Calculated properties

[rev-vdW-DF2] SiI4 adsorbed on Si-terminated ZrSi2(021) (axes c < a < b) (remark: some starts fell apart, so it may be short-lived): shortest bond from adsorbate I to surface Zr = 3.09 Å, shortest bond from adsorbate Si to surface Si = 2.51 Å, longest I-Si bond length within the adsorbate = 2.67 Å
[r2SCAN+rVV10] hydroxylated monoclinic ZrO2(-111) (4.5 bridging OH per nm²) with adsorbed HI, coverage 0.75 × 10¹⁴ cm⁻², molecular state (remark: at best metastable, as a reacted form is lower in r2SCAN+rVV10): shortest bond from adsorbate I to surface Zr = 3.31 Å, largest change in I-H bond length on adsorption = 0.009 Å